DFT results

Sr2NbZrO6 in I4/m | MACE-MPA-0 (machine-learned potential) | lowest optical phonon at the zone centre (negative if imaginary) -72.78 cm⁻¹
Al2B2N3As in P-6m2, on the lattice of Al2B2N3P | rev-vdW-DF2 | computed band gap 0.00 eV